Simulation summary

Within PET-OMat-S (machine-learned potential), Ta2W2Cu in I4/mmm is found to have a lowest optical phonon at the zone centre (negative if imaginary) of 93.20 cm⁻¹.
Within MACE-MPA-0 (machine-learned potential), cubic Ba2TiSnS6 in Fm-3m is found to have a lowest optical phonon at the zone centre (negative if imaginary) of -87.75 cm⁻¹.
Within r²SCAN, orthorhombic MgZn3S3Se in Amm2 (ε_biax = -3% in the (001) plane, all other strains zero) is found to have a lowest optical phonon at the zone centre (negative if imaginary) of 58.59 cm⁻¹, a mean electronic relative permittivity of 5.213 and a long-wavelength refractive index (mean over directions) of 2.283.
Cu3Au-type Pd3Sn (ε_biax = +1.5% in the (111) plane, all other strains zero) was studied in DFT-LDA, where its lowest optical phonon at the zone centre (negative if imaginary) equals 104.0 cm⁻¹.
Within r2SCAN+D3(BJ), tetragonal tricalcium aluminate in I4/mmm is found to have a lowest optical phonon at the zone centre (negative if imaginary) of 131.9 cm⁻¹, a mean electronic relative permittivity of 3.381, a long-wavelength refractive index (mean over directions) of 1.839 and a birefringence (extraordinary less ordinary index) of 0.029. In experiments on Ca3Al2O6 (Pa-3), the refractive index is 1.71 (at 589 nm, 298 K).
SrLiCu2 in R-3m was studied in GGA-PBEsol, where its lowest optical phonon at the zone centre (negative if imaginary) equals 76.30 cm⁻¹, its resistivity from phonons at 300 K (in the basal plane) equals 9.382 μΩ cm, its resistivity from phonons at 300 K (along c) equals 14.77 μΩ cm, its electron-phonon coupling constant λ equals 0.191 and its electrons' mean free path at 300 K equals 16.99 nm.
Within HSE, tetragonal Ba2HfSe4 in I4/mmm is found to have a lowest optical phonon at the zone centre (negative if imaginary) of 24.11 cm⁻¹.
Within PET-OMat-S (machine-learned potential), cubic beryllium peroxide in Pa-3 is found to have a lowest optical phonon at the zone centre (negative if imaginary) of 333.8 cm⁻¹, a mean lattice thermal conductivity at 300 K of 12.29 W/(m K) and a mean lattice thermal conductivity at 300 K with a single isotope of each element of 12.29 W/(m K).
trigonal SrMoF6 in P312 (ε_biax = +1.6% in the (11-20) plane, all other strains zero) was studied in PET-OMat-S (machine-learned potential), where its lowest optical phonon at the zone centre (negative if imaginary) equals 55.23 cm⁻¹.
rhombohedral CaYSeS in R3m (shear strain of +3.6% between the [0001] and [1-100] directions) was studied in r²SCAN, where its lowest optical phonon at the zone centre (negative if imaginary) equals 147.5 cm⁻¹.
tetragonal RbCaH2F in P4/mmm (uniaxial strain ∥ [100]: +1.6%, transverse dimensions constant) was studied in GGA-PBEsol, where its lowest optical phonon at the zone centre (negative if imaginary) equals 58.40 cm⁻¹, its mean electronic relative permittivity equals 2.881 and its long-wavelength refractive index (mean over directions) equals 1.697.
Within GGA-PBEsol, Zr3Al3Si2C4 in P-3m1 is found to have a lowest optical phonon at the zone centre (negative if imaginary) of 21.44 cm⁻¹.
orthorhombic InGa3PAs3 in Amm2 was studied in GGA-PBEsol, where its lowest optical phonon at the zone centre (negative if imaginary) equals 42.05 cm⁻¹.
Within GGA-PBEsol, orthorhombic PbCd4Se5 in Imm2 (shear strain of +3.6% between the [100] and [010] directions) is found to have a lowest optical phonon at the zone centre (negative if imaginary) of 16.75 cm⁻¹.
Within r²SCAN, orthorhombic Hg3S2Se in Imm2 (keeping the Cd3S2Se lattice) is found to have a lowest optical phonon at the zone centre (negative if imaginary) of 15.26 cm⁻¹.
Within GGA-PBEsol, tetragonal Li2MgSnSe4 in I-4 is found to have a lowest optical phonon at the zone centre (negative if imaginary) of 60.35 cm⁻¹.